Within HSE06@PBE, CdBi4Te7 [P-3m1] (on the lattice of GeBi4Te7) is found to have a theoretical smallest direct gap of 0.682 eV.

Within GGA-PBEsol, TiWC [P3m1, trigonal] is found to have a formation energy of -0.5 eV/atom.

Within DFT-LDA, Y₂ScGaN₄ [R-3m, rhombohedral] (on the lattice of Y2ScInN4) is found to have a mean distance to the nearest neighbour of 2.306 Å and a mean distance from the Ga site to its 6 nearest neighbours of 2.255 Å.

Sn₃GeO₄ [Cm, monoclinic] was studied in r²SCAN (remark: doubtful), where its hole mass (harmonic mean over directions) equals 1.606 m_e.

Li₄CuCoO₄ [P2/m, monoclinic] (+0.5% biaxial strain in the (001) plane) was studied in GGA-PBE, where its largest spin moment on one atom equals 0.985 μB, its energy relative to the unstrained cell equals 0.232 meV/atom and its mean in-plane stress, positive in tension equals 1.119 GPa.

SbGaS₃ [R3c, rhombohedral] (at 0.5 GPa) was studied in DFT-LDA, where its volume equals 21 Å³/atom.

Co₆PtNi [P-6m2, hexagonal] (-1% uniaxial strain along [11-20]) was studied in WC, where its magnetic moment equals 1.4 μB/atom.

Within GGA-PBEsol, magnesium titanium trioxide (MgTiO₃) [R-3, rhombohedral] (on the lattice of MgSnO3) is found to have a theoretical smallest direct gap of 3.414 eV. Measurements on unstrained MgTiO3 (R-3) find a band gap of 3.7 eV (298 K).

face-centered cubic palladium (at 1.5 GPa) was studied in r²SCAN, where its lattice constant a equals 3.901 Å, its density equals 11.90 g/cm³, its mean distance to the nearest neighbour equals 2.759 Å, its shortest distance from Pd to its first shell of neighbours equals 2.759 Å, its longest distance from Pd to its first shell of neighbours equals 2.759 Å and its change in volume equals -0.792 %. Experimentally, Pd (cubic, Fm-3m) at ambient pressure has a = 3.89 Å and a density of 12 g/cm³ (293 K).

Within LAK, rocksalt hafnium(III) nitride (remark: doubtful) is found to have a mean Fermi velocity of 11.04 10⁵ m/s.

Pb₃ZnS₄ [R-3m, rhombohedral] (at 2 GPa) was studied in GGA-PBEsol, where its change in volume equals -2.806 %.

Within PET-OMAD-S (machine-learned potential), Y₃BAs₄ [P3m1, trigonal] (at 8 GPa) is found to have a volume of 24 Å³/atom.

Sr2HfTiO6 [I4/m] was studied in PW91 (remark: doubtful), where its electron effective mass equals 0.79 m_e.

Within GGA-PBE, elemental iron (Fe) [I4/mmm, tetragonal] (-3% biaxial strain in the (100) plane) is found to have a lattice constant c of 3.570 Å, a density of 9.076 g/cm³, a mean distance to the nearest neighbour of 2.346 Å, a shortest distance from Fe to its first shell of neighbours of 2.346 Å, a longest distance from Fe to its first shell of neighbours of 2.460 Å and a strain normal to the (100) plane of 0.867 %. As measured, unstrained Fe (α (bcc), Im-3m) has a density of 7.86 g/cm³.

dicobalt phosphide (Co₂P) [Fm-3m, cubic] was studied in MACE-MPA-0 (machine-learned potential), where its longitudinal speed of sound in a polycrystal equals 6.862 km/s, its transverse speed of sound in a polycrystal equals 3.723 km/s and its elastic Debye temperature equals 550.2 K.

PbSi3Ge4 [Pmm2] was studied in r²SCAN (remark: doubtful), where its density of states within about 0.2 eV of the Fermi level equals 0.027 states/eV per atom.

Zn2SnSiO6 [R3] was studied in MACE-MPA-0 (machine-learned potential), where its elastic constant C11 equals 288.0 GPa, its elastic constant C12 equals 123.9 GPa, its elastic constant C13 equals 51.82 GPa, its elastic constant C33 equals 187.1 GPa and its elastic constant C44 equals 4.74 GPa.

Within GGA-PBEsol, tungsten triselenide (WSe₃) [P4/ncc, tetragonal] (-2% biaxial strain in the (001) plane) is found to have a theoretical band gap of 0.2 eV.

Within GGA-PBEsol, aluminum orthotantalate (AlTaO₄) [C2/m, monoclinic] (-3% biaxial strain in the (001) plane, other dimensions held) is found to have an electron effective mass of 1.07 m_e.

CaPt5 [P6/mmm] was studied in DFT-LDA, where its density of states within about 0.2 eV of the Fermi level equals 0.567 states/eV per atom.

Within PET-MAD-S 1.6+D3(BJ) (machine-learned potential), CsHgSb [P6₃/mmc, hexagonal] is found to have an elastic constant C44 of 11.22 GPa, a Poisson's ratio (Hill average) of 0.228, a longitudinal speed of sound in a polycrystal of 2.606 km/s, a transverse speed of sound in a polycrystal of 1.547 km/s and an elastic Debye temperature of 149.5 K.

CuFeCoAu [Pmm2, orthorhombic] was studied in EAM (force field), where its volume equals 13 Å³/atom.

Nb2CN [P4/nmm] was studied in r²SCAN, where its lattice constant a equals 3.138 Å, its lattice constant c equals 8.936 Å, its density equals 7.994 g/cm³, its mean distance to the nearest neighbour equals 2.205 Å, its shortest distance from N to its first shell of neighbours equals 2.219 Å and its longest distance from N to its first shell of neighbours equals 2.268 Å.

Within HSE06@PBE, GaBP₂ [P-4m2, tetragonal] is found to have a theoretical band gap of 1.1 eV.